DFT results

formula, system, functional, conductivity mass at 300 K (a) [m_e], conductivity mass at 300 K (c) [m_e]
wurtzite ZnTe, n-type conduction, PBEsol on HSE06 bands with spin–orbit coupling, 0.14, 0.11